Calculated properties

Crystal	Case	Functional	Remark	Adsorption energy (negative if bound) [eV]
InMe3 adsorbed on α-cristobalite SiO2(101) with 4.9 single silanols per nm²	undissociated, 0.61 molecules/nm²	CCSD(T)-corrected RPA+rSE//r2SCAN+rVV10	not checked against measurements	-0.76